reaction in which H₂O₂ in water oxidizes the indium–phosphorus bond of the InP model cluster In(OH)₂(H₂O)-PH₂, non-concerted oxidation, 1 mol dm⁻³ etchant, no further explicit water molecules
functional: ωB97M-V/SMD//B3LYP-D4
remark: this method missed its lab check; includes the metal's uptake of water; the metal may hold too few waters
Gibbs energy of the reactant complex relative to the separated reactants (25 °C): 5.3 kJ/mol
Gibbs energy of the first transition state relative to the separated reactants (2 H transfers, 25 °C): 112.1 kJ/mol
Gibbs energy of the first intermediate relative to the separated reactants (with the bond whole and no new group other than water on the metal, 25 °C): 48.4 kJ/mol
Gibbs energy of the second transition state relative to the separated reactants (In-O forms and H transfer, 25 °C): 82.4 kJ/mol
Gibbs energy of the second intermediate relative to the separated reactants (with the bond whole and a new group other than water on the metal, 25 °C): 42.1 kJ/mol
Gibbs energy of the product complex relative to the separated reactants (25 °C): -313.6 kJ/mol

Rh(EtCp)(CO)2 adsorbed on Rh(111) precovered with 10.2 H per nm², A = 1.57 nm²
functional: rev-vdW-DF2
remark: this method missed its lab check on clean surfaces
adsorption energy (negative if bound): -3.11 eV

K atom occupying an Nb site in amorphous Ni₆₀Nb₄₀, site-averaged
functional: RPBE on r2SCAN geometries
remark: not checked against measurements; a learned potential made the glass; only 2 sites gave a value
substitution energy (against bulk K and bulk Nb): 4.45 eV

gas-phase protonolysis TS for Rh(CH₃O)₂Cl + CH₃OH → Rh(CH₃O)₃ + HCl, reaction path with 2S+1 = 1
functional: ωB97X-D3(BJ)
H-Cl distance (forming bond): 1.36 Å
H-Cl Mayer bond order (forming bond): 0.79

Ru [P6₃/mmc], periodically ordered alloy containing 1 Mo_Ru per 16 Ru lattice sites, Ru₁₅Mo (P6̄m2), uncharged cell, stretched in the [0001] direction with all other strains free to relax
functional: DFT (r2SCAN)
remark: not checked against measurements; earlier instabilities weren't tested; the pure host has one before its peak
ideal tensile strength (first peak of the true stress): 44.3 GPa
engineering tensile strain at the peak stress: 11 %
change in the ideal tensile strength from the pure host's: -2.6 %

Zn-doped GaSb (F-43m, 2.7×10²⁰ cm⁻³, 1.56% of Ga sites substituted), ordered doping with neutral centers, lattice parameters constrained to undoped r2SCAN+rVV10 values, excluding spin-orbit coupling
functional: DFT (r2SCAN)
remark: the same calculation in HSE06 missed its lab check
rise of the absorption edge (undoped host with as many holes in rigid bands): 0.307 eV
optical effective mass (undoped host with as many holes in rigid bands): 0.304 m_e
unscreened plasma energy (undoped host with as many holes in rigid bands): 1.12 eV

HCHO on Ir(111) in the presence of preadsorbed Cp (1.9 × 10¹⁴ cm⁻²), A = 1.61 nm²
functional: rev-vdW-DF2
remark: the layer has a lower arrangement that the search missed
net Bader charge on the adsorbate: -0.52 e
work function change on adsorption: 0.00 eV
highest harmonic wavenumber of the adsorbate: 2970 cm-1

cristobalite-like GeSe2 [I-42d], Pt on Ge's site, in the growth that favours it most, with chemical potentials relative to the elements of -1.09 eV for Pt and -0.67 eV for Ge
functional: r2SCAN+rVV10 with HSE06 band edges
remark: a lower state may be missing; not checked against measurements
formation energy with Fermi level at valence band top (charge +1): 1.93 eV
formation energy with Fermi level at valence band top (charge 0): 2.29 eV

nitrogen on the oxygen site with added fluorine near the interface of a-Al₂O₃ on a-InGaZnO₄, a-InGaZnO₄ side of interface 1, d = 0.2 Å
functional: hybrid DFT (HSE06)
remark: one site in one model; one charge is only metastable; the glass itself may hold the carrier; includes a wider rearrangement of the stack; its depth differs with its charge; this method missed its lab check
transition level above valence band of amorphous InGaZnO4 (+4/+3): 2.88 eV
transition level above valence band of amorphous InGaZnO4 (+3/+2): 2.83 eV

gaseous Si(SiCl3), name: (trichlorosilyl)silicon
functional: G0W0@ωB97X-D3(BJ)//ωB97X-D3(BJ)
remark: not checked against measurements
binding energy of occupied level 7 (counted from the highest, with levels of like energy grouped): 12.7 eV
binding energy of occupied level 8 (counted from the highest, with levels of like energy grouped): 13.0 eV
binding energy of occupied level 9 (counted from the highest, with levels of like energy grouped): 13.2 eV
binding energy of occupied level 10 (counted from the highest, with levels of like energy grouped): 14.6 eV
binding energy of occupied level 11 (counted from the highest, with levels of like energy grouped): 15.8 eV
binding energy of occupied level 12 (counted from the highest, with levels of like energy grouped): 16.1 eV

cubic InAl₃As₄ [P4̄3m], substitutional chromium impurity at the aluminum site (Cr_{Al}), ordered alloy
functional: DD-RSH-CAM
remark: less sure for a partly filled d or f shell; this method missed its lab check
transition level above valence band (0/-1): 0.69 eV
transition level below conduction band (0/-1): 1.57 eV

amorphous GaZnO_x (Ga/Zn = 5/1), O atom (bonded to 3 Ga and 1 Zn; to 2 Ga and 1 Zn without the defect; 2.22 Å from the defect) at an O vacancy holding one H (charge +1; as H on metal; the missing O was bonded to 3 Ga; nearest metals Ga at 1.6 Å, Ga at 1.9 Å, Ga at 2.3 Å, Ga at 3.2 Å and Ga at 3.6 Å)
functional: HSE06 on r2SCAN geometries
remark: such values missed their lab check; a learned potential made the glass; includes a lasting rearrangement of the glass
quadrupole coupling C_Q of ¹⁷O: 4.22 MHz